{"formula": "Mg2NiO3", "sg": "Immm", "case": "uniaxial strain ε = -0.5% along [100]", "xc": "rigid-ion Morse (force field)", "highest Γ-point phonon frequency of the simulation cell [cm⁻¹]": 703.4, "strain energy per atom [meV/atom]": 0.198, "uniaxial stress (tension positive) [GPa]": -1.352}